First-principles data

Formula; Symmetry; Case; Method; Remark; Result
ZnO; -; silver–nitrogen complex (Ag_Zn–N_O), charge +1, spin 1/2, about Cs symmetry, nucleus: Ag with 1 N at 2.12 Å, 2 O at 2.32 to 2.33 Å and 1 Zn at 2.71 Å, part of the defect, 2.12 Å from the atom with the most spin; r2SCAN on HSE06 geometries; "this charge is never the stable one; the ground state is unsure"; ∫(ρ↑ − ρ↓) dV over the atom's Voronoi cell -0.004 electrons
the reaction Ru(acac)2(CO)2* → Ru(acac)(CO)2* + acac* on Ru(10-15) precovered with 4.1 CH3 per nm²; -; 1.69 nm² cell, acac: acetylacetonate; r2SCAN+rVV10//rev-vdW-DF2; "the same calculation in rev-vdW-DF2 missed its lab check on clean surfaces' barriers; any barrier to entering the layer is left out; DFT didn't follow the whole path"; energy of the activated complex relative to the reactant in the gas phase -2.69 eV
amorphous In-Ga-Zn oxide (In:Ga:Zn = 3:2:1); -; "O atom (bonded to 2 In and 1 Zn; to 3 In and 1 Zn without the defect; 3.74 Å from the defect) at an O vacancy (charge 0; the missing O was bonded to 1 In, 1 Ga and 1 Zn; nearest metals In at 1.8 Å, Ga at 2.5 Å, Zn at 2.6 Å, Zn at 2.7 Å and In at 3.3 Å)"; LAK on r2SCAN geometries; "such values missed their lab check; a learned potential made the glass; it may ionize in a larger cell"; nuclear quadrupole coupling constant C_Q of ¹⁷O 2.68 MHz
the aqueous cleavage of the Ta-O bond of TaO(OH)2-OTaO(OH)2 (a cluster model of Ta2O5) by acid hydrolysis with H3O⁺; -; 2 further explicit waters, etchant at 1 mol/L, hydrolysis; LC-ωPBE-D3(BJ)/SMD//B3LYP-D4; "this method missed its lab check; the change with temperature is unreliable; rough, as its top isn't a saddle; the metal has fewer neighbors than in many solids, so may react far more easily than its film; the metal may hold too few waters; ωB97M-V's barriers on metals are below measured ones; forms with a further bridge, which can be much lower, were left out"; "log10 of the reaction rate per bond in 1/s from the Eyring equation at 80 °C with 1 M etchant 4.6; log10 of the reaction rate per bond in 1/s from the Eyring equation at 160 °C with 1 M etchant 6.2"
TiC; Fm-3m, cubic; I trapped at a vacancy of C, I coordinated by 6 Ti and 12 C, vacancy formation energy included, I referenced to I2 gas and removed C to elemental C; r²SCAN; "not checked against measurements; the small cell strains the trapped impurity, raising its energy"; "E_sol (no ZPE) 6.61 eV; solution energy E_sol including zero-point energy 6.64 eV"
reactant complex of the gas-phase abstraction Pt(MeCp)(CH3)3 + Br → Pt(cyclo[C(CH2)CHCHCHCH])(CH3)3 + HBr; -; S = 1/2; PW6B95-D3(BJ)//ωB97X-D3(BJ); not checked against measurements; H(298 K) − ΣH(free reactants, 298 K) -72.1 kJ mol⁻¹
alpha-Al2O3; R-3c, rhombohedral; gallium–zinc complex (Ga_Al–Zn_Al), charge 0, spin 1/2, about C1 symmetry, nucleus: O with 3 Al at 1.84 to 1.92 Å and 1 Zn at 2.16 Å, 2.66 Å from the atom with the most spin; PBEsol on HSE06 geometries; HSE06, which gave the structure, may spread the hole too far; "¹⁷O A_iso -3.30 MHz; ¹⁷O dipolar hyperfine coupling T (A∥ = a_iso + 2T) -7.15 MHz; ¹⁷O quadrupole coupling constant 2.41 MHz; ∫(ρ↑ − ρ↓) dV over the atom's Voronoi cell 0.045 electrons"
AlAs; F-43m, cubic; B on Al's site at the Al core of the perfect 60° dislocation, Burgers vector 1/2⟨110⟩, line along ⟨110⟩, glide plane (111), core structure: glide set, with a 5/7 ring and a single period, one defect per 16.1 Å of line; dielectric-dependent r2SCAN hybrid on r2SCAN geometries; the same calculation in r2SCAN missed its lab check in Si; defect–dislocation interaction energy at defect charge q = 0, with attraction counted as positive 1.07 eV